Computed values

Zr₃Pt₂Si₄ (C2/m, No. 12), +0.75% (010) biaxial strain | r2SCAN | maximum distance from Pt to its first-shell neighbors 2.612 Å | strain perpendicular to the (010) plane -0.752 %
Ca2AlCrF10 (P-1) | r2SCAN | largest local spin magnetic moment μ_spin 2.838 μ_B